Calculated properties

According to rev-vdW-DF2, a freestanding sheet of orthorhombic GeS (3-layer slab) has a mh* (harmonic average over directions) of 1.868 m_e.

According to LDA+U, Ba2MoWO8 (space group I-4) (remark: doubtful) has a mh* (harmonic average over directions) of 2.677 m_e.

At the r2SCAN+D3(BJ) level, BiAsSb2S6 (space group Cm) shows a mh* (harmonic average over directions) of 1.177 m_e, a highest zone-center phonon frequency of the computed cell of 350.5 cm^-1 and a formation energy referenced to the C2/m phases of BiSbS3 and AsSbS3 of 5.748 meV per atom.

According to LDA, GaAlSbAs (space group I212121) has a mh* (harmonic average over directions) of 0.127 m_e, an arithmetic mean of the Voigt and Reuss shear moduli of 36.46 GPa, a polycrystalline Young's modulus (Hill) of 91.90 GPa, a highest zone-center phonon frequency of the computed cell of 358.5 cm^-1 and a formation energy referenced to the P-4m2 phases of GaAlSb2 and GaAlAs2 of 14.72 meV per atom.

According to AM05, Cd4MgZnSe2Te4 (space group P3m1) has a mh* (harmonic average over directions) of 0.218 m_e.

At the r²SCAN level, Y2Zr2O7 (space group Fd-3m) (remark: doubtful) shows a mh* (harmonic average over directions) of 1.253 m_e.

At the LDA level, HfPtSSe3 (space group Cm) (remark: doubtful: the gap is so narrow that the bands may be inverted) shows a mh* (harmonic average over directions) of 0.517 m_e.

According to LDA, GaAl5AsP5 (space group Pmm2) has a mh* (harmonic average over directions) of 0.320 m_e and a formation energy referenced to the Pmm2 phases of GaAl5As6 and GaAl5P6 of 4.540 meV per atom.

According to r2SCAN+rVV10, a sheet of CrOCl (space group Pmmn) (1 layer) has a mh* (harmonic average over directions) of 0.856 m_e and a largest atomic spin magnetic moment of 2.912 μB.

At the LDA level, a freestanding sheet of BN (space group P-6m2) (5-layer slab) shows a mh* (harmonic average over directions) of 1.815 m_e.

According to GGA-PBEsol, Ag4Zn2Si2S7O (space group P1) (remark: doubtful) has a mh* (harmonic average over directions) of 1.575 m_e.

According to GLLB-SC, ordered Cd0.8Zn0.2S0.6Se0.4 (space group Imm2) has a mh* (harmonic average over directions) of 0.385 m_e.

According to LDA, Ga2AlPAs2 (space group Imm2) has a mh* (harmonic average over directions) of 0.162 m_e.

According to r²SCAN, HfSnSiGeO8 (space group Cm) (remark: doubtful) has a mh* (harmonic average over directions) of 6.830 m_e.

According to r2SCAN+rVV10, HfSnGe4Si2O16 (space group Cm) has a mh* (harmonic average over directions) of 1.455 m_e.

At the GGA-PBEsol level, Al3GaP4 (space group P-43m) shows a mh* (harmonic average over directions) of 0.312 m_e and a highest zone-center phonon frequency of the computed cell of 433.7 cm^-1.

According to GGA-PBEsol, ordered CdS0.25Se0.25Te0.5 (space group Pmm2) has a mh* (harmonic average over directions) of 0.136 m_e.

At the r2SCAN+rVV10 level, RhCuF8 (space group Imm2) (remark: doubtful: the gap is so narrow that the bands may be inverted) shows a mh* (harmonic average over directions) of 2.671 m_e.

According to r²SCAN, YAl2InN4 (space group Pmmm) (remark: doubtful) has a mh* (harmonic average over directions) of 0.580 m_e.

At the GGA-PBE level, SbAs3Ta4O16 (space group P2) (remark: doubtful) shows a mh* (harmonic average over directions) of 5.022 m_e.

At the GGA-PBEsol level, a sheet of InGaSe2 (remark: doubtful) shows a mh* (harmonic average over directions) of 2.953 m_e.

At the LDA level, FeC2N2Te2 (space group C2/m) shows a mh* (harmonic average over directions) of 1.827 m_e.

According to rSCAN, CsSnI2Br perovskite (space group P4/mmm) has a mh* (harmonic average over directions) of 0.051 m_e.

According to GGA-PBEsol, ordered Mg0.5Zn0.5Se (space group P3m1) has a mh* (harmonic average over directions) of 0.336 m_e, an arithmetic mean of the Voigt and Reuss shear moduli of 19.23 GPa, a polycrystalline Young's modulus (Hill) of 51.72 GPa, an elastic constant C11 of 82.72 GPa and an elastic constant C12 of 43.71 GPa.